Computed values

1. rutile TiO2 with 2 Ti replaced by Al and 1 oxygen vacancy in a supercell of 8 formula units, most stable configuration found, cell and ions fully relaxed, Cm symmetry, ideal rutile axes (a ≤ b): PBEsol on r²SCAN+rVV10 geometries (remark: not checked against measurements; a lower form of the rutile cell exists) average oxygen Born charge along a -2.54 e, mean Born effective charge Z*_bb of O -2.54 e, site-averaged BEC of O along c -3.02 e
2. clean (100) surface of TiN, reaction WF6 → WF5* + F* at a full inhibitor layer of butanethiol (bound by BuSH → C4H9S* + ½ H2; 5.6 per nm²), simulation cell cross-section 1.78 nm²: optB88-vdW//r²SCAN+rVV10 (remark: not checked against measurements; an unconfirmed saddle; other bonds change too; the inhibitors move aside, over an unknown barrier; the reference layer relaxed to a lower form) transition-state energy relative to the separated reactants 1.41 eV, transition-state destabilization by the inhibitor (positive if raised), inhibited minus uninhibited surface at their respective best sites 4.06 eV
3. a free-standing (010) film of 2 cation layers cut from polar orthorhombic (Pca21) ZrO2, polar axis c, with 2 H2O taken up on each face per 27 Å² cell: r²SCAN+rVV10 (remark: this method missed its lab check) E_surf (mean of both faces, relative to the crystal and free H2O at 0 K) -0.1 J/m^2
4. CH(ads) on δ-Ni2Si(100), Ni termination, axes chosen so that b < a < c, cell cross-section 1.05 nm^2: optB88-vdW//rev-vdW-DF2 (remark: not checked against measurements) integral formation energy per adsorbate at 1.0 nm⁻², CH4(g)/H2(g) references 1.56 eV, integral formation energy per adsorbate at 3.8 nm⁻², CH4(g)/H2(g) references 1.80 eV, integral formation energy per adsorbate at 5.7 nm⁻², CH4(g)/H2(g) references 1.90 eV, integral formation energy per adsorbate at 7.6 nm⁻², CH4(g)/H2(g) references 1.99 eV